Computed values

At the r2SCAN level, an extra Pb atom in organosilicate glass (SiCOH) with two methyl groups to three Si (charge +1, mean over cells) (remark: the glass is a bond-switching model) shows a Bader charge of Pb (at the start of migration) of 0.88 e, a net spin moment (at the start of migration) of 1 μB, a distance from Pb to its nearest atom (at the start of migration) of 2.64 Å and a strain energy of the glass (at the start of migration) of 0.47 eV. According to r2SCAN, Pb substituting for Cu at the unstable stacking fault for 1/6[11-2] slip on (111) in cubic Cu (Fm-3m) has a Bader charge of Pb (on the site nearest the fault plane) of 0.13 e, a distance from Pb to its nearest atom (on the site nearest the fault plane) of 2.614 Å, a Bader charge of Pb (far from the fault) of 0.12 e, a distance from Pb to its nearest atom (far from the fault) of 2.632 Å and a relaxation volume (far from the fault) of 14.3 Å³.